Simulation summary

harmonic transition-state theory on RPBE//rev-vdW-DF2 run on NH3* dissociation to NH2* + H* on F/Ir(211) with 14.6 F atoms/nm², 1.09 nm² cell (remark: the layer rearranges into a lower form than its reference; the layer rearranges into a higher form than its reference, and a lower one may exist; the layer has a lower arrangement that the search missed; the barrier may be too high, as the path starts above the reactants' lowest state; the surface itself rearranges) finished: log10 of the backward rate constant in site⁻¹ s⁻¹ at 300 °C and unit coverages = 1.2
harmonic transition-state theory on rev-vdW-DF2 run on the reaction H2O2* → 2 OH* on Mo(110) precovered with 1.7 C6H6 per nm², 1.75 nm² cell (remark: this method missed its lab check on clean surfaces' barriers; no saddle, as the path falls straight to the products; may be too fast, as any rise to the separated fragments isn't counted; a reactant or product has no intact minimum) finished: log10 of the backward rate constant in site⁻¹ s⁻¹ at 300 °C and unit coverages = -29.9
harmonic transition-state theory on RPBE//rev-vdW-DF2 run on breakup of surface-bound CH3OH into adsorbed CH3 and OH fragments on the (0001) face of ruthenium already carrying 5.9 C2H5 per square nanometer, 1.02 nm² cell (remark: the program warned about an electronic state; a lower path, on which other bonds change too, may exist) finished: log10 of the backward rate constant in site⁻¹ s⁻¹ at 300 °C and unit coverages = -6.7, log10 of the probability of reaction per impinging gas molecule at 300 °C, provided the layer does not block it = -29.1
harmonic transition-state theory on rev-vdW-DF2 run on reaction AlH2(EtCp)* → AlH2* + (EtCp)* on Al-terminated NiAl(100) (remark: this method missed its lab check on barriers; the barrier may be far too high, as the top wasn't joined to the reactant; no saddle, as the path falls straight to the products) finished: log10 of the backward rate constant in site⁻¹ s⁻¹ at 300 °C and unit coverages = 4.8, log10 of the reactive sticking probability at 300 °C = 0.0